[DFT (PBEsol)] ScVGe2 (Pmn21), (100) surface, 3.7 Å film (remark: doubtful: it includes the strain energy of another functional's geometry): surface energy = 1.5 J/m2
[PBE+D3(BJ)] beta-cristobalite SiO₂(110) (I4̄2d), 7.1 Å thick (remark: doubtful: it includes the strain energy of another functional's geometry): surface energy = 2.0 J/m2; vs experiment: SiO2 (amorphous): mean surface energy 0.259 J/m² (296 K, surface in air, HF solution calorimetry)
[DFT (PBE)] hexagonal platinum silicide Pt₂Si₃(112̄0) (P6₃/mmc), 7.9 Å thick: surface energy = 1.2 J/m2
[MEAM (force field)] tetragonal intermetallic CoNiAl₂(110) (P4/mmm), 8.0 Å thick: surface energy = 1.5 J/m2